| Compound | System | Functional | Remark | Result |
|---|---|---|---|---|
| interstitial F atom at the MoSi2(110) (tetragonal) / Ru(0001) coincidence heterointerface | 1 solute per 1.24 nm², 7:19 surface unit cell match, twist angle 4.2°, Ru strain 1.6% and 1.3% | RPBE | the same calculation in r2SCAN missed its lab check; an idealized interface, with no sites tried inside the Ru; the conductor would break within itself first | change in Griffith work of interfacial separation per solute atom (Rice-Wang, negative if embrittling), solute on the ruthenium fracture surface -3.38 eV |
| Ru segregated to the coincidence interface between Rh(111) and N-terminated wurtzite AlN(000-1) | solute coverage 1 atom per 0.75 nm², 4:3 coincidence cell, 30° rotation, AlN strained -0.1% and -0.1% | RPBE | the same calculation in r2SCAN missed its lab check; an idealized interface, with no sites tried inside the AlN | change in Griffith work of interfacial separation per solute atom (Rice-Wang, negative if embrittling), solute on the rhodium fracture surface -0.02 eV |
| interstitial F at the (112)[1-10] symmetric tilt grain boundary in C11b MoSi2 | area per solute atom of 0.82 nm² | RPBE | not checked against measurements; on the faces it's nearly two separate defects | Rice-Wang change in work of separation per solute atom, solute left in its as-cleaved position (negative if embrittling) -3.07 eV |
| Cl substituting for Mo at the coincidence interface of tetragonal MoSi2(110) with N-terminated WC-type TaN(0001) | solute coverage 1 atom per 0.71 nm², 4:9 coincidence cell, 0.1° rotation, TaN strained 2.8% and 2.5% | RPBE | the same calculation in r2SCAN missed its lab check; an idealized interface, with no sites tried inside the TaN; may depend strongly on the coverage; the fracture surfaces are metastable | Rice-Wang embrittlement energy per solute atom, signed negative for embrittlers and positive for cohesion enhancers, solute ending up on the MoSi2 fracture surface -4.18 eV |